Computed values

CdSe(10-10) (P6_3mc) on a ZrO2(11-1) (P2_1/c) substrate by r2SCAN+rVV10 -> ideal work of separation (W_sep) 0.670 J m⁻², shortest interatomic distance across the interface 2.36 angstrom, interface dipole barrier 0.685 eV
BaSe(100) (Fm-3m) on a KNdTe2(10-14) (R-3m) substrate by r2SCAN+rVV10 -> ideal work of separation (W_sep) 0.797 J m⁻², shortest interatomic distance across the interface 3.07 angstrom, interface dipole barrier -1.01 eV
MoO3(100) (Pnma) on a SiSe2(010) (Ibam) substrate by r2SCAN+rVV10 -> ideal work of separation (W_sep) 0.152 J m⁻², shortest interatomic distance across the interface 3.12 angstrom, interface dipole barrier 1.09 eV
P63/mmc Dy(0001) on Fm-3m SrF2(111) by r2SCAN+rVV10 (remark: this method failed a lab check: work of separation) -> ideal work of separation (W_sep) 0.787 J m⁻²
Fm-3m CoSi2(111) on P-3m1 CaO2H2(0001) by r2SCAN+rVV10 (remark: this method failed a lab check: work of separation) -> ideal work of separation (W_sep) 0.371 J m⁻²
In(101) (I4/mmm) on a NiO(100) (Fm-3m) substrate by r2SCAN+rVV10 (remark: this method failed a lab check: work of separation) -> ideal work of separation (W_sep) 1.05 J m⁻²
NaI(100) (Fm-3m) on a CaMg2Sb2(10-11) (P-3m1) substrate by r2SCAN+rVV10 -> ideal work of separation (W_sep) 0.370 J m⁻², shortest interatomic distance across the interface 2.90 angstrom, interface dipole barrier -0.482 eV
Ir(001)–VN(110) (rock salt structure) interface by r2SCAN+rVV10 -> separation work 4.11 J m⁻², min(W_sep, 2γ_metal) 4.11 J m⁻², contact angle 81.0 deg, interface distance d_int 1.89 angstrom
InS(010) (Pnnm) on a Sr2Nb2O7(010) (Cmc2_1) substrate by r2SCAN+rVV10 -> ideal work of separation (W_sep) 0.571 J m⁻², shortest interatomic distance across the interface 2.27 angstrom, interface dipole barrier 1.70 eV
InN(10-10) (P6_3mc) on a PbZrO3(011) (Pbam) substrate, coincidence cell 3 by r2SCAN+rVV10 -> ideal work of separation (W_sep) 1.80 J m⁻², shortest interatomic distance across the interface 2.09 angstrom, interface dipole barrier -0.386 eV
CdS(111)A (F-43m) on a TlErS2(0001) (R-3m) substrate by r2SCAN+rVV10 -> ideal work of separation (W_sep) 0.326 J m⁻², shortest interatomic distance across the interface 3.36 angstrom
NaCl(100) (Fm-3m) on a RbF(100) (Fm-3m) substrate by r2SCAN+rVV10 -> ideal work of separation (W_sep) 0.385 J m⁻², shortest interatomic distance across the interface 2.66 angstrom, interface dipole barrier 1.68 eV
MgO(100) (Fm-3m) on a ScNiBi(110) (F-43m) substrate by r2SCAN+rVV10 -> ideal work of separation (W_sep) 0.767 J m⁻², shortest interatomic distance across the interface 2.24 angstrom, interface dipole barrier -1.71 eV
Al(111) (Fm-3m) on a MgO2H2(0001) (P-3m1) substrate by r2SCAN+rVV10 (remark: this method failed a lab check: work of separation) -> ideal work of separation (W_sep) 0.300 J m⁻²
MgAl2O4(111) (Fd-3m) on a ZnGeN2(010) (Pna2_1) substrate by r2SCAN+rVV10 -> ideal work of separation (W_sep) 2.16 J m⁻², shortest interatomic distance across the interface 1.79 angstrom, interface dipole barrier -2.76 eV
Pm-3m FeCo(110) on Fm-3m HgF2(110) by r2SCAN+rVV10 (remark: this method failed a lab check: work of separation) -> ideal work of separation (W_sep) 2.42 J m⁻²
Ca(100) (Fm-3m) on an Ir(100) (Fm-3m) substrate by r2SCAN+rVV10 -> ideal work of separation (W_sep) 3.68 J m⁻², shortest interatomic distance across the interface 2.98 angstrom, contact potential difference (CPD) -2.86 eV
Ni(100) (Fm-3m) on a WO3(001) (P4/nmm) substrate by r2SCAN+rVV10 (remark: this method failed a lab check: work of separation) -> ideal work of separation (W_sep) 1.27 J m⁻²
NaBiO3(0001) (R-3) on a Ga2O3(01-12) (R-3c) substrate by r2SCAN+rVV10 -> ideal work of separation (W_sep) 0.651 J m⁻², shortest interatomic distance across the interface 1.99 angstrom, interface dipole barrier -2.17 eV
C2/m AlNbO4(110) on F-43m ZnTe(110) by r2SCAN+rVV10 -> ideal work of separation (W_sep) 0.568 J m⁻², shortest interatomic distance across the interface 2.02 angstrom, interface dipole barrier -0.502 eV
double-layer ZrI2 by r2SCAN+rVV10 -> work of adhesion (Wad) 0.240 J m⁻², shear stiffness 8.36 GPa/nm, vertical separation Δz from the lower layer's top atom to the upper layer's bottom atom 3.11 angstrom
TaS2(0001) (P6_3/mmc) on a NbN(10-10) (P-6m2) substrate by r2SCAN+rVV10 -> ideal work of separation (W_sep) 0.523 J m⁻², shortest interatomic distance across the interface 3.05 angstrom, contact potential difference (CPD) 0.558 eV
P63/mmc Ti(0001) on Fm-3m K2Te(111) by r2SCAN+rVV10 (remark: this method failed a lab check: work of separation) -> ideal work of separation (W_sep) 0.834 J m⁻²
K2SiF6(111) (Fm-3m) on a CdF2(111) (Fm-3m) substrate by r2SCAN+rVV10 -> ideal work of separation (W_sep) 0.288 J m⁻², shortest interatomic distance across the interface 2.60 angstrom, interface dipole barrier -0.982 eV